We ran r²SCAN+rVV10 on a (110)-oriented Ca2Ni3O8 surface (C2/m) (10.0 Å thick film) and found that its electron affinity (EA) is 4.9 eV.
When the (010) surface of Ga5AlN3Sb3 (Cm) (16.7 Å film) is calculated with rev-vdW-DF2, the electron affinity (EA) is 4.3 eV.
When a (001)-oriented CaSnF6 surface (Fm-3m) (12.7 Å thick film) is calculated with DFT (LDA), the electron affinity (EA) is 4.6 eV.
We ran DFT-HSE06 on a (010)-oriented CoTiRhSe4 surface (Cm) (7.0 Å thick film) and found that its electron affinity (EA) is 4.7 eV.
When a (100)-oriented slab of YAl3O6 (thickness: approx. 10 Å, indexing: ordered cell) is calculated with DFT-PBEsol, the electron affinity (EA) is 2.5 eV.
When a (110)-oriented SnPtO4 surface (I41md) (11.6 Å thick film) is calculated with DFT-HSE06, the electron affinity (EA) is 6.1 eV.
We ran DFT-r2SCAN on a (010)-oriented Sc2Zr2O7 surface (C2/m) (8.9 Å thick film) and found that its electron affinity (EA) is 2.7 eV.
When the (11-20) surface of InAl3As2Sb2 (R3m) (10.6 Å film) is calculated with r²SCAN+D3(BJ)-ATM, the electron affinity (EA) is 4.2 eV.
We ran HSE06+D3 on a two-dimensional structure of TiSnSe4 (P2/c) (2 layers thick) and found that its electron affinity (EA) is 5.3 eV.
When the (010) surface of Cs2PdS2 (Immm) (7.4 Å film) is calculated with DFT (LDA), the electron affinity (EA) is 2.3 eV.
When a two-dimensional structure of Ga2SeS (R3m) (2 layers thick) is calculated with HSE06@PBE (remark: doubtful), the electron affinity (EA) is 3.8 eV.
When a two-dimensional structure of ZrTeS4 (P2/m) (1-layer-thick film) is calculated with HISS+SOC, the electron affinity (EA) is 4.7 eV.
When the (100) surface of Cd2HgS2Te (I-4m2) (10.8 Å film) is calculated with DFT-r2SCAN, the electron affinity (EA) is 4.5 eV.
We ran r²SCAN+D3(BJ)-ATM on the (010) surface of CaLa2ZrO6 (P21/c) (9.0 Å film) and found that its electron affinity (EA) is 1.8 eV.
We ran SG4 on a (010)-oriented K2HgTe2 surface (C2/m) (3.5 Å thick film) and found that its electron affinity (EA) is 2.5 eV.
When a (110)-oriented BaAgAsTe3 surface (P21/m) (11.6 Å thick film) is calculated with DFT-PBEsol, the electron affinity (EA) is 3.3 eV.
We ran DFT-HSE06 on a (010)-oriented HfVO4 surface (P2/c) (5.1 Å thick film) and found that its electron affinity (EA) is 4.3 eV.
We ran DFT-r2SCAN on tin on the gallium site (SnGa) in a sheet of GaAlSe3 (substitution level 1/6) and found that its electron affinity (EA) is 5.4 eV.
When the (11-20) surface of SnHgS2 (P-3m1) (9.1 Å film) is calculated with DFT-HSE06, the electron affinity (EA) is 4.3 eV.
We ran DFT-HSE06 on a (110)-oriented magnesium boron nitride surface (P4/mmm) (6.5 Å thick film) and found that its electron affinity (EA) is 2.8 eV.
We ran r²SCAN+rVV10 on the (010) surface of Ga6P5Sb (Cm) (17.6 Å film) and found that its electron affinity (EA) is 4.4 eV.
We ran HISS on a two-dimensional structure of Hf4VS8Se2 (Cm) (2 layers thick) (remark: doubtful: the reference from which the result counts may be unsound) and found that its electron affinity (EA) is 5.6 eV.
When a (110)-oriented Pb2CdSeTe2 surface (C2/m) (8.3 Å thick film) is calculated with HISS, the electron affinity (EA) is 3.4 eV.
When a two-dimensional structure of Hf2SnS4Se2 (Cm) (1-layer-thick film) is calculated with HSE06+D3 (remark: doubtful), the electron affinity (EA) is 5.2 eV.
When the (100) surface of CsGaH4 (Pnma) (14.8 Å film) is calculated with DFT-HSE06, the electron affinity (EA) is 1.0 eV.
When the (100) surface of Cs3AgF4 (Immm) (10.1 Å film) is calculated with HISS, the electron affinity (EA) is 1.1 eV.
We ran DFT-PBEsol on a two-dimensional structure of arsenic trioxide and found that its electron affinity (EA) is 2.4 eV.
When a (101)-oriented Rb2PdBr4Cl2 surface (I4/mmm) (11.8 Å thick film) is calculated with DFT-HSE06, the electron affinity (EA) is 5.1 eV.
We ran DFT (LDA) on a (001)-oriented LiCaAs surface (Pnma) (7.8 Å thick film) and found that its electron affinity (EA) is 2.2 eV.
When the (100) surface of ZnTe (P42/mnm) (7.4 Å film) is calculated with vdW-DF2, the electron affinity (EA) is 4.9 eV. Experiment gives ZnTe (F-43m) an electron affinity of 3.5 eV (300 K).
We ran DFT-r2SCAN on the (110) surface of In2GeTe (I-42d) (4.5 Å film) and found that its electron affinity (EA) is 3.7 eV.
We ran DFT-PBEsol on a (100)-oriented Cd2SeTe surface (P4/nmm) (4.2 Å thick film) and found that its electron affinity (EA) is 4.1 eV.